## gaseous Ga(vinyl), name: vinylgallium
PBE0-D3(BJ)//ωB97X-D3(BJ) results
remark: not checked against measurements
vertical ionization potential: 7.96 eV
adiabatic ionization energy: 7.77 eV

## gaseous Se(iPr), name: isopropylselenium
r2SCAN-D4//ωB97X-D3(BJ) results
remark: not checked against measurements
vertical ionization potential: 8.52 eV
adiabatic ionization energy: 8.46 eV
vertical electron affinity: 1.76 eV
adiabatic electron affinity (AEA): 1.82 eV
vertical detachment energy (VDE) of the anion: 1.85 eV

## gaseous GaH2Me, name: dihydrido(methyl)gallium
r2SCAN-D4//ωB97X-D3(BJ) results
remark: this method's mean absolute error is over its lab check's limit
vertical ionization potential: 10.16 eV

## gaseous AgCl(C2H4), name: chloro(ethylene)silver
CCSD(T)//ωB97X-D3(BJ) results
remark: not checked against measurements
vertical ionization potential: 9.54 eV
adiabatic ionization energy: 9.48 eV
vertical electron affinity: 0.08 eV
adiabatic electron affinity (AEA): 0.66 eV
vertical detachment energy (VDE) of the anion: 1.49 eV

## gaseous BeI2, name: beryllium diiodide
r2SCAN-D4//ωB97X-D3(BJ) results
remark: not checked against measurements
vertical ionization potential: 9.44 eV
adiabatic ionization energy: 9.48 eV
adiabatic electron affinity (AEA): 0.85 eV
vertical detachment energy (VDE) of the anion: 1.78 eV

## gaseous Ru(OH)2, name: dihydroxoruthenium
B2GP-PLYP-D3(BJ)//ωB97X-D3(BJ) results
remark: not checked against measurements
vertical ionization potential: 9.11 eV
vertical electron affinity: 1.42 eV
adiabatic electron affinity (AEA): 1.58 eV
vertical detachment energy (VDE) of the anion: 1.70 eV

## gaseous TiF4(C2H4), name: (ethylene)tetrafluorotitanium
PBE0-D3(BJ)//ωB97X-D3(BJ) results
remark: not checked against measurements
vertical ionization potential: 11.12 eV
adiabatic ionization energy (AIE) with the cation as a loose complex of fragments: 9.99 eV
vertical electron affinity: 0.60 eV
EA_ad (anion is a loosely bound fragment complex): 1.60 eV
vertical photodetachment energy of the anion (loosely associated fragments): 2.74 eV

## gaseous MoI2, name: molybdenum diiodide
B2GP-PLYP-D3(BJ)//ωB97X-D3(BJ) results
remark: not checked against measurements
vertical ionization potential: 7.98 eV
adiabatic ionization energy: 7.94 eV
adiabatic electron affinity (AEA): 2.80 eV

## gaseous Ni(OH), name: hydroxonickel
ωB97M-V//ωB97X-D3(BJ) results
remark: not checked against measurements
vertical ionization potential: 8.47 eV
adiabatic ionization energy: 8.36 eV
vertical electron affinity: 0.93 eV

## gaseous TeH(OEt), name: ethoxohydridotellurium
ωB97M-V//ωB97X-D3(BJ) results
remark: not checked against measurements
vertical ionization potential: 8.55 eV
adiabatic ionization energy: 8.21 eV
adiabatic electron affinity (AEA): 0.74 eV
vertical detachment energy (VDE) of the anion: 1.75 eV

## gaseous IrI3, name: iridium triiodide
CCSD(T)//ωB97X-D3(BJ) results
remark: not checked against measurements; includes a large, rough spin-orbit shift; a ground state's spin is unsure
vertical ionization potential: 8.16 eV

## gaseous SnH2(CF3), name: dihydrido(trifluoromethyl)tin
PBE0-D3(BJ)//ωB97X-D3(BJ) results
remark: not checked against measurements
vertical ionization potential: 8.92 eV
adiabatic ionization energy: 7.99 eV
vertical electron affinity: 1.85 eV
adiabatic electron affinity (AEA): 2.52 eV
vertical detachment energy (VDE) of the anion: 3.05 eV

## gaseous InH(NEt2), name: (diethylamido)hydridoindium
CCSD(T)//ωB97X-D3(BJ) results
remark: not checked against measurements
vertical ionization potential: 7.32 eV
adiabatic ionization energy: 6.02 eV
vertical electron affinity: 1.13 eV
adiabatic electron affinity (AEA): 1.71 eV
vertical detachment energy (VDE) of the anion: 2.00 eV

## gaseous SnCl2(NEtMe), name: dichloro(ethylmethylamido)tin
r2SCAN-D4//ωB97X-D3(BJ) results
remark: not checked against measurements
vertical ionization potential: 8.59 eV
vertical electron affinity: 2.30 eV
adiabatic electron affinity (AEA): 2.87 eV
vertical detachment energy (VDE) of the anion: 3.44 eV

## gaseous In(NEtMe)2, name: bis(ethylmethylamido)indium
PBE0-D3(BJ)//ωB97X-D3(BJ) results
remark: not checked against measurements
vertical ionization potential: 6.64 eV
vertical electron affinity: 1.31 eV
adiabatic electron affinity (AEA): 1.87 eV
vertical detachment energy (VDE) of the anion: 2.04 eV

## gaseous Si3Cl8, name: octachlorotrisilane
B2GP-PLYP-D3(BJ)//ωB97X-D3(BJ) results
vertical ionization potential: 9.90 eV
adiabatic ionization energy: 9.36 eV
adiabatic electron affinity (AEA): 1.51 eV

## gaseous B(CH2SiMe3)Cl2, name: dichloro(trimethylsilylmethyl)borane
B2GP-PLYP-D3(BJ)//ωB97X-D3(BJ) results
vertical ionization potential: 10.40 eV
adiabatic ionization energy: 9.48 eV

## gaseous W(SiMe3)F5, name: pentafluoro(trimethylsilyl)tungsten
ωB97M-V//ωB97X-D3(BJ) results
remark: not checked against measurements
vertical ionization potential: 9.77 eV
IE_ad (rearranged cation structure): 6.68 eV
vertical electron affinity: 2.04 eV
adiabatic electron affinity (AEA): 2.73 eV
vertical detachment energy (VDE) of the anion: 3.48 eV

## gaseous WOF2, name: difluorooxotungsten
PBE0-D3(BJ)//ωB97X-D3(BJ) results
remark: not checked against measurements
vertical ionization potential: 9.28 eV
adiabatic ionization energy: 9.12 eV
vertical electron affinity: 1.28 eV
adiabatic electron affinity (AEA): 1.53 eV
vertical detachment energy (VDE) of the anion: 1.80 eV

## gaseous SbOCl, name: chlorooxoantimony
r2SCAN-D4//ωB97X-D3(BJ) results
remark: not checked against measurements
vertical ionization potential: 10.20 eV
adiabatic ionization energy: 9.88 eV
vertical electron affinity: 1.72 eV
adiabatic electron affinity (AEA): 1.98 eV
vertical detachment energy (VDE) of the anion: 2.06 eV

## gaseous RuI, name: ruthenium monoiodide
ωB97M-V//ωB97X-D3(BJ) results
remark: not checked against measurements
vertical ionization potential: 8.00 eV
adiabatic ionization energy: 7.99 eV
adiabatic electron affinity (AEA): 1.45 eV

## gaseous HfF(OH)2, name: fluorodihydroxohafnium
PBE0-D3(BJ)//ωB97X-D3(BJ) results
remark: not checked against measurements
vertical ionization potential: 7.24 eV
adiabatic ionization energy: 6.91 eV
vertical electron affinity: 0.50 eV
adiabatic electron affinity (AEA): 0.63 eV
vertical detachment energy (VDE) of the anion: 1.11 eV

## gaseous AlMe3(PH3), name: trimethyl(phosphine)aluminium
ωB97M-V//ωB97X-D3(BJ) results
remark: not checked against measurements
vertical ionization potential: 9.17 eV
adiabatic ionization energy: 8.20 eV

## gaseous SiH2(SMe), name: dihydrido(methanethiolato)silicon
ωB97M-V//ωB97X-D3(BJ) results
remark: not checked against measurements
vertical ionization potential: 7.73 eV
adiabatic ionization energy: 6.86 eV
vertical electron affinity: 0.97 eV
adiabatic electron affinity (AEA): 1.74 eV
vertical detachment energy (VDE) of the anion: 2.42 eV